{"compound": "ZrV2S3Se3", "space_group": "P3m1, #156", "method": "DFT-r2SCAN", "DOS within ~0.2 eV of EF [states/eV per atom]": 0.456, "spin polarization near EF [%]": 77.55, "highest spin moment of any atom [Bohr magnetons]": 1.357}
{"compound": "ordered ZrSe1.5Te0.5", "space_group": "P3m1, #156", "method": "r²SCAN+rVV10", "formation energy [eV atom⁻¹]": -1.44}
{"compound": "Ga2S3", "space_group": "R-3, #148", "method": "DFT-r2SCAN", "frequency of the lowest Γ-point optical mode (negative values denote imaginary frequencies) [1/cm]": 75.88}
{"compound": "Cs5H3F2", "space_group": "C2/m, #12", "method": "DFT-r2SCAN", "V/N [Å^3/atom]": 29.8}
{"compound": "CdZnSnSe4", "space_group": "I-4", "system": "+2% biaxial strain in the (001) plane", "method": "r²SCAN+D3(BJ)", "strain energy Es [meV per atom]": 2.921, "avg. in-plane stress (+ = tension) [GPa]": 0.846}
{"compound": "CuSnS3", "space_group": "R-3", "system": "-0.75% uniaxial strain along [0001]", "method": "rVV10", "V/N [Å^3/atom]": 21.5}
{"compound": "La3SnO", "space_group": "Pm-3m, #221", "system": "+0.8% (001) biaxial strain", "method": "DFT-PBEsol", "remark": "without LO-TO splitting", "highest-frequency Γ mode without LO–TO splitting [1/cm]": 365}
{"compound": "RhZn2Ga", "space_group": "P4/mmm, #123", "method": "DFT-r2SCAN", "V/N [Å^3/atom]": 13.7}